DFT results

LDA run on CdZn₄S₃Se₂ in No. 160 finished: electron effective mass = 0.14 m0
PBEsol run on gallium selenide, atomically thin sheet, uniaxial strain of +1.5% parallel to the shortest primitive vector finished: electron effective mass = 0.15 m0
PBEsol+D3(BJ) run on α-quartz silica in No. 154, (0001) biaxial strain, ε = +1.2% finished: electron effective mass = 1.05 m0; vs measured: SiO2 (amorphous): electron mass 0.5 m_e (film, tunnelling effective mass, thermally grown thin oxide, Fowler-Nordheim tunnelling)
PBEsol run on Hf2Si2SO7 in Cm finished: electron effective mass = 1.54 m0